DFT results

Sn3Ge2Si7 (Cm), Al substituting for Sn (next to 3 Si and 1 Sn), 16.7% Al
functional: r2SCAN
mean density of states in a window of roughly ±0.4 eV centred on EF: 0.108 states/eV per atom

platinum palladium fluoride PtPdF₅ (C2/c), neutral Pt antisite on the Pd site (PtPd), 28-site supercell
functional: vdW-DF3-opt1
mean density of states in a window of roughly ±0.4 eV centred on EF: 0.428 states/eV per atom

yttrium copper oxide Y₃CuO (Cmcm), (100) slab, 3.6 Å thick
functional: r2SCAN
mean density of states in a window of roughly ±0.4 eV centred on EF: 0.749 states/eV per atom

Zr2PdAu (P4/mmm), Hg substituting for Au, 1 in 8
functional: r²SCAN+SOC
mean density of states in a window of roughly ±0.4 eV centred on EF: 0.959 states/eV per atom

copper bismuth oxide Cu₇BiO₁₂ (Im3̄), neutral C in an interstitial position (Cᵢ), 40-site supercell
functional: r²SCAN+D3(BJ)
mean density of states in a window of roughly ±0.4 eV centred on EF: 0.357 states/eV per atom

intermetallic SrCd₆Zn₂Ag₂ (Amm2)
functional: optB86b-vdW
mean density of states in a window of roughly ±0.4 eV centred on EF: 0.387 states/eV per atom

palladium selenide Pd₃Se₄ (I4₁/amd), Cl atom occupying a Se lattice site (ClSe), 1-in-16 replacement
functional: BEEF-vdW
mean density of states in a window of roughly ±0.4 eV centred on EF: 0.586 states/eV per atom

intermetallic Zn₃Ga₅ (R3̄m), neutral Ga vacancy (VGa) (next to 6 Ga), 32-site supercell
functional: SG4
mean density of states in a window of roughly ±0.4 eV centred on EF: 0.355 states/eV per atom

intermetallic UFe₈Al₄ (I4/mmm)
functional: BEEF-vdW
remark: doubtful
mean density of states in a window of roughly ±0.4 eV centred on EF: 1.036 states/eV per atom
spin polarization near EF: -22.80 %
maximum atom-resolved spin moment: 2.135 μ_B

zirconium molybdenum nitride ZrMo₂N₃ (P6₃/mcm), Ru atom occupying a Mo lattice site (RuMo), 1-in-12 replacement
functional: HSE12
mean density of states in a window of roughly ±0.4 eV centred on EF: 0.312 states/eV per atom

intermetallic Ti₂FeIr (Fm3̄m), neutral O in an interstitial position (Oᵢ), 32-site supercell
functional: PBEsol
mean density of states in a window of roughly ±0.4 eV centred on EF: 0.682 states/eV per atom
spin polarization near EF: 30.89 %
total magnetic moment per cell: 4.832 μ_B
maximum atom-resolved spin moment: 1.101 μ_B

rock-salt zirconium nitride (Fm3̄m), Y atom occupying a Zr lattice site (YZr), 1-in-16 replacement
functional: r²SCAN+D3(BJ)-ATM
mean density of states in a window of roughly ±0.4 eV centred on EF: 0.307 states/eV per atom

FeNbF6 (Fm-3m), Ta substituting for Nb, 1 in 4
functional: PBEsol
mean density of states in a window of roughly ±0.4 eV centred on EF: 0.547 states/eV per atom
spin polarization near EF: -98.16 %
total magnetic moment per cell: 12 μ_B
maximum atom-resolved spin moment: 3.459 μ_B

intermetallic Ca₂RhIr₃Sn₄ (P4̄m2), neutral Ir vacancy (VIr) (4-fold site), 30-site supercell
functional: AM05
mean density of states in a window of roughly ±0.4 eV centred on EF: 0.519 states/eV per atom

intermetallic Pt₉In₂Bi (P4/mmm), neutral Bi antisite on the In site (BiIn), 24-site supercell
functional: r²SCAN+SOC
mean density of states in a window of roughly ±0.4 eV centred on EF: 0.428 states/eV per atom

AlIn₃PSb₃ (R3m), Bi atom occupying a Sb lattice site (BiSb) (next to 1 Al and 3 In), x_Bi = 16.7%
functional: HSE06
mean density of states in a window of roughly ±0.4 eV centred on EF: 0.025 states/eV per atom